DFT results

Within DD-RSH-CAM, vanadium substituting for Cd in wurtzite CdS is found to have a distance from the V atom to its nearest neighbour, S (charge +1) of 2.35 Å, a displacement of the V atom from the lattice site (charge +1) of 0.01 Å, a distance from the V atom to its nearest neighbour, S (charge 0) of 2.47 Å and a displacement of the V atom from the lattice site (charge 0) of 0.12 Å.